DFT results

## Nb3AlC [Cmcm], interstitial Cl
DFT (r2SCAN) results
remark: with one C atom pushed out of its site
effective volume of one added chlorine atom: 16.2 Å^3

## Ir$_2$Ge$_5$ [C2/c], interstitial Cl atom
DFT (r2SCAN) results
effective volume of one added chlorine atom: 37.0 Å^3
Δμ$_{tot}$ of the cell upon incorporation of a single Cl atom: 0.00 Bohr magnetons

## ordered TiGe$_{0.5}$Si$_{1.5}$ [Pmmn], interstitial Cl atom
DFT (r2SCAN) results
effective volume of one added chlorine atom: 32.0 Å^3
Δμ$_{tot}$ of the cell upon incorporation of a single Cl atom: 0.00 Bohr magnetons

## Ta$_3$SiC$_2$ [P6$_3$/mmc], interstitial Cl atom
DFT (r2SCAN) results
effective volume of one added chlorine atom: 19.4 Å^3
Δμ$_{tot}$ of the cell upon incorporation of a single Cl atom: 0.00 Bohr magnetons

## ordered InAs$_{0.75}$P$_{0.25}$ [P$\bar{4}$3m], interstitial Cl atom
r²SCAN+rVV10 results
effective volume of one added chlorine atom: 33.7 Å^3
Δμ$_{tot}$ of the cell upon incorporation of a single Cl atom: 0.00 Bohr magnetons

## Sr4Ti3O10 [I4/mmm], interstitial Cl
DFT (r2SCAN) results
remark: with one O atom pushed out of its site
effective volume of one added chlorine atom: 24.2 Å^3

## MgRu$_2$O$_6$ [P4$_2$/mnm], interstitial Cl atom
DFT (r2SCAN) results
effective volume of one added chlorine atom: 13.3 Å^3
Δμ$_{tot}$ of the cell upon incorporation of a single Cl atom: 0.44 Bohr magnetons

## Y$_5$ZrN$_6$ [C2/m], interstitial Cl atom
DFT (r2SCAN) results
remark: with one N atom pushed out of its site
effective volume of one added chlorine atom: 21.2 Å^3

## B20 CoSi, interstitial Cl atom
DFT (r2SCAN) results
effective volume of one added chlorine atom: 25.8 Å^3
Δμ$_{tot}$ of the cell upon incorporation of a single Cl atom: 0.68 Bohr magnetons

## ScHf$_3$N$_4$ [Pm$\bar{3}$m], interstitial Cl atom
DFT (r2SCAN) results
remark: with one N atom pushed out of its site
effective volume of one added chlorine atom: 24.3 Å^3

## ScPd$_{15}$Cu$_4$ [P4/mmm], interstitial Cl atom
DFT (r2SCAN) results
effective volume of one added chlorine atom: 23.9 Å^3
Δμ$_{tot}$ of the cell upon incorporation of a single Cl atom: 0.00 Bohr magnetons

## BiIn$_3$Te$_2$ [I4/mmm], interstitial Cl atom
r²SCAN+rVV10 results
effective volume of one added chlorine atom: 44.3 Å^3
Δμ$_{tot}$ of the cell upon incorporation of a single Cl atom: 0.00 Bohr magnetons

## TaMoC [C2/m], interstitial Cl atom
DFT (r2SCAN) results
effective volume of one added chlorine atom: 14.3 Å^3
Δμ$_{tot}$ of the cell upon incorporation of a single Cl atom: 0.00 Bohr magnetons

## Pt$_9$Zn$_2$Sb [P4/mmm], interstitial Cl atom
DFT (r2SCAN) results
effective volume of one added chlorine atom: 27.7 Å^3
Δμ$_{tot}$ of the cell upon incorporation of a single Cl atom: 0.00 Bohr magnetons

## Co$_7$NiSi$_{16}$ [Fm$\bar{3}$m], interstitial Cl atom
DFT (r2SCAN) results
remark: with one Ni atom pushed out of its site
effective volume of one added chlorine atom: 20.4 Å^3

## Ga$_2$SiTe [I$\bar{4}$2d], interstitial Cl atom
r²SCAN+rVV10 results
effective volume of one added chlorine atom: 29.7 Å^3
Δμ$_{tot}$ of the cell upon incorporation of a single Cl atom: 0.00 Bohr magnetons

## ordered ZnTe$_{0.8}$Se$_{0.2}$ [P3m1], interstitial Cl atom
DFT (r2SCAN) results
effective volume of one added chlorine atom: 20.3 Å^3
Δμ$_{tot}$ of the cell upon incorporation of a single Cl atom: 0.00 Bohr magnetons

## Ni$_7$PdSi$_8$ [P$\bar{1}$], interstitial Cl atom
DFT (r2SCAN) results
effective volume of one added chlorine atom: 24.5 Å^3
Δμ$_{tot}$ of the cell upon incorporation of a single Cl atom: 0.00 Bohr magnetons

## CoGa$_2$Al$_6$ [P$\bar{6}$2m], interstitial Cl atom
DFT (r2SCAN) results
effective volume of one added chlorine atom: 39.5 Å^3
Δμ$_{tot}$ of the cell upon incorporation of a single Cl atom: 0.00 Bohr magnetons

## rock-salt InAs, interstitial Cl atom
DFT (r2SCAN) results
remark: with one As atom pushed out of its site
effective volume of one added chlorine atom: 46.6 Å^3

## La$_2$ZnO$_4$ [Pnma], interstitial Cl atom
DFT (r2SCAN) results
effective volume of one added chlorine atom: 12.6 Å^3
Δμ$_{tot}$ of the cell upon incorporation of a single Cl atom: 1 Bohr magnetons

## Co$_4$Ni$_{15}$Ge [P4/mmm], interstitial Cl atom
DFT (r2SCAN) results
effective volume of one added chlorine atom: 21.1 Å^3
Δμ$_{tot}$ of the cell upon incorporation of a single Cl atom: -1.29 Bohr magnetons

## Mg2ZnTe3 [Cc], interstitial Cl
r²SCAN+rVV10 results
effective volume of one added chlorine atom: 17.2 Å^3
Δμ$_{tot}$ of the cell upon incorporation of a single Cl atom: 0.00 Bohr magnetons

## MAX-phase Zr$_2$GaC, interstitial Cl atom
DFT (r2SCAN) results
remark: with one Ga atom pushed out of its site
effective volume of one added chlorine atom: 3.3 Å^3

## TiMoAl6 [P4/mmm], interstitial Cl
DFT (r2SCAN) results
effective volume of one added chlorine atom: 27.7 Å^3
Δμ$_{tot}$ of the cell upon incorporation of a single Cl atom: 0.00 Bohr magnetons

## Cu$_7$Si [Fm$\bar{3}$m], interstitial Cl atom
DFT (r2SCAN) results
remark: with one Cu atom pushed out of its site
effective volume of one added chlorine atom: 30.1 Å^3

## GaGe$_2$Sb [I$\bar{4}$2d], interstitial Cl atom
r²SCAN+rVV10 results
effective volume of one added chlorine atom: 33.6 Å^3
Δμ$_{tot}$ of the cell upon incorporation of a single Cl atom: 0.00 Bohr magnetons

## FeCo2B [Pnma], interstitial Cl
DFT (r2SCAN) results
remark: with one B atom pushed out of its site
effective volume of one added chlorine atom: 17.8 Å^3

## Ti$_4$TaN$_4$ [I4/m], interstitial Cl atom
DFT (r2SCAN) results
remark: with one N atom pushed out of its site
effective volume of one added chlorine atom: 13.3 Å^3

## Ag$_2$BeSnTe$_4$ [I$\bar{4}$2m], interstitial Cl atom
r²SCAN+rVV10 results
effective volume of one added chlorine atom: 26.6 Å^3
Δμ$_{tot}$ of the cell upon incorporation of a single Cl atom: 0.00 Bohr magnetons

## Mg$_2$Cd$_3$In$_6$ [P$\bar{1}$], interstitial Cl atom
DFT (r2SCAN) results
effective volume of one added chlorine atom: 56.3 Å^3
Δμ$_{tot}$ of the cell upon incorporation of a single Cl atom: 0.00 Bohr magnetons

## Ni2Si3 [P63/mmc], interstitial Cl
DFT (r2SCAN) results
effective volume of one added chlorine atom: 23.5 Å^3
Δμ$_{tot}$ of the cell upon incorporation of a single Cl atom: 0.00 Bohr magnetons